Calculated properties

- MgAg2Cu [I4/mmm]: r²SCAN cell length a 4.051 angstrom, c-axis lattice parameter 7.787 angstrom, density ρ 7.892 g cm⁻³, avg. NN distance rNN 2.809 angstrom, shortest interatomic contact 2.809 angstrom
- A15 Cr3Rh [Pm-3n], Y_Rh defect, 12.5% Y: r²SCAN (remark: doubtful) relative change in volume per atom 3.503 %
- Ca1 Hf1 La2 O6 [R3], Sb_Hf defect, 1 in 4: TASK calculated largest energy gap near the Fermi level 2.848 eV, calculated HOMO-LUMO energy gap ΔEHL 0.779 eV
- NaCl-type gallium monotelluride: r²SCAN average DOS within approximately ±0.4 eV of the Fermi level 0.371 states/eV per atom
- FeCo3Pd2 [P-3m1], (10-10) surface, 4.5 Å film: r²SCAN average DOS within approximately ±0.2 eV of the Fermi level 0.755 states/eV per atom, degree of spin polarisation around EF -63.40 %, largest local magnetic moment (spin contribution) 3.095 μB
- Au4 Ba3 [Immm], (1 0 0)-oriented surface, 10.9 Å film: LDA average DOS within approximately ±0.2 eV of the Fermi level 0.560 states/eV per atom
- Mo1 Ti4 [P21/m], (0 1 0)-oriented surface, 4.4 Å film: MACE-MPA-0 (machine-learned potential) surface formation energy 1.61 J/m2
- Ba2PdPtS12 [P-1]: HSE06 density ρ 3.312 g cm⁻³, avg. NN distance rNN 2.216 angstrom, cell length a 7.649 angstrom, lattice parameter b 8.006 angstrom, c-axis lattice parameter 8.688 angstrom, mean interatomic distance between platinum and its 4 nearest neighbouring atoms 2.340 angstrom